Simulation summary

We ran SCAN on barium strontium lead telluride (Ba2SrPbTe4) (P2/m) and found that its theoretical direct band gap is 2.246 eV. When LiCdPO4 (I-4) is calculated with r2SCAN, the theoretical direct band gap is 4.512 eV. We ran HSE06 on ordered Ge0.625Si0.375 (R3m) (uniaxial strain ∥ [11-20]: +1.2%) and found that its theoretical direct band gap is 1.188 eV, its ΔE vs. the undeformed cell is 1.484 meV atom⁻¹ and its uniaxial stress (+ tensile, − compressive) is 1.809 GPa. We ran HSE06 on GaAl2P2As (P3m1) (+2.25% biaxial strain in the (0001) plane) and found that its theoretical direct band gap is 2.085 eV. When ordered CsTa0.5Nb0.5O3 (Imm2) is calculated with HSE06, the theoretical direct band gap is 5.631 eV and the directionally averaged hole effective mass (harmonic mean) is 3.439 m0. We ran PBEsol0 on NH4At (Imm2) (+2% biaxial strain in (001), no Poisson relaxation) and found that its theoretical direct band gap is 4.399 eV. We ran GW (G₀W₀@r2SCAN) on Ag2Se3Mo3O16 (C2) and found that its theoretical direct band gap is 4.224 eV. We ran HSE06 on rock-salt ZnO (Fm-3m) (under +1.8% shear between [110] and [001]) and found that its theoretical direct band gap is 3.792 eV. Measurements on unstrained ZnO (P63mc) find a band gap of 3.3 eV (298 K).